Simulation summary

Crystal	Case	Functional	Result
lutetium-doped zinc blende Al$_{0.75}$Sc$_{0.25}$N, 4.17 at.% on the cation sublattice	zero external stress, random alloy modelled by one Al$_{34}$Sc$_{12}$Lu$_2$N$_{48}$ SQS	r2SCAN+rVV10	average Bader charge of Al 2.48 e; average Bader charge of Sc 1.86 e; average Bader charge of Lu 1.90 e; average Bader charge of N -2.30 e
layered hexagonal (held flat) AlN with Mg on 16.7% of the cation sites and Ta on 8.33% of the cation sites	stress-free, one quasi-random Al36Mg8Ta4N48 cell	r2SCAN+rVV10	average Bader charge of Al 2.52 e; average Bader charge of Mg 1.71 e; average Bader charge of Ta 2.56 e; average Bader charge of N -2.39 e
wurtzite AlN with Lu on 8.33% of the cation sites	(0001) film at -2% biaxial strain, one quasi-random Al44Lu4N48 cell	r2SCAN+rVV10	average Bader charge of Al 2.50 e; average Bader charge of Lu 1.91 e; average Bader charge of N -2.45 e
Yb-doped wurtzite AlN with Yb on 8.33% of cation sites	zero external stress, random alloy modelled by one Al$_{44}$Yb$_4$N$_{48}$ SQS	r2SCAN+rVV10	average Bader charge of Al 2.50 e; average Bader charge of Yb 1.92 e; average Bader charge of N -2.45 e
Y-doped wurtzite Al$_{0.67}$Sc$_{0.33}$N with Y on 8.33% of cation sites	(0001) film, ε$_{xx}$ = ε$_{yy}$ = +1%, single SQS cell (Al$_{28}$Sc$_{16}$Y$_4$N$_{48}$)	r2SCAN+rVV10	average Bader charge of Al 2.49 e; average Bader charge of Sc 1.88 e; average Bader charge of Y 1.96 e; average Bader charge of N -2.24 e
halite-type AlN with lutetium replacing 16.7% of the host cations	zero external stress, random alloy modelled by one Al$_{40}$Lu$_8$N$_{48}$ SQS	r2SCAN+rVV10	average Bader charge of Al 2.53 e; average Bader charge of Lu 1.94 e; average Bader charge of N -2.43 e
Gd-doped wurtzite AlN with Gd on 16.7% of cation sites	(0001) film, ε$_{xx}$ = ε$_{yy}$ = +3%, single SQS cell (Al$_{40}$Gd$_8$N$_{48}$)	r2SCAN+rVV10	average Bader charge of Al 2.48 e; average Bader charge of Gd 1.89 e; average Bader charge of N -2.38 e
layered hexagonal AlN alloyed with Sc (50% of the cation sublattice), flat layers imposed	in-plane cell vectors of the wurtzite phase's (0001) plane scaled by 0% biaxial strain, one special quasi-random Al$_{24}$Sc$_{24}$N$_{48}$ cell	r2SCAN+rVV10	average Bader charge of Al 2.51 e; average Bader charge of Sc 1.86 e; average Bader charge of N -2.19 e
layered hexagonal Al$_{0.75}$Sc$_{0.25}$N alloyed with Ga (16.7% of the cation sublattice), flat layers imposed	in-plane cell vectors of the wurtzite phase's (0001) plane scaled by +3% biaxial strain, one special quasi-random Al$_{28}$Sc$_{12}$Ga$_8$N$_{48}$ cell	r2SCAN+rVV10	average Bader charge of Al 2.51 e; average Bader charge of Ga 1.71 e; average Bader charge of Sc 1.87 e; average Bader charge of N -2.22 e
Y-doped wurtzite Al$_{0.75}$Sc$_{0.25}$N with Y on 8.33% of cation sites	(0001) film, ε$_{xx}$ = ε$_{yy}$ = +3%, single SQS cell (Al$_{32}$Sc$_{12}$Y$_4$N$_{48}$)	r2SCAN+rVV10	average Bader charge of Al 2.49 e; average Bader charge of Y 1.98 e; average Bader charge of Sc 1.90 e; average Bader charge of N -2.30 e
wurtzite Al$_{0.67}$Sc$_{0.33}$N with charge-compensating vacancies on 2.08% of cation sites and 2.08% of N sites	zero external stress, random alloy modelled by one Al$_{31}$Sc$_{16}$N$_{47}$ SQS	r2SCAN+rVV10	average Bader charge of Al 2.49 e; average Bader charge of Sc 1.89 e; average Bader charge of N -2.28 e
rock-salt Al$_{0.67}$Sc$_{0.33}$N with 6.25% of the cations replaced by Be and 2.08% of the N atoms removed for charge neutrality	zero external stress, random alloy modelled by one Al$_{29}$Sc$_{16}$Be$_3$N$_{47}$ SQS	r2SCAN+rVV10	average Bader charge of Al 2.52 e; average Bader charge of Sc 1.89 e; average Bader charge of Be 1.73 e; average Bader charge of N -2.31 e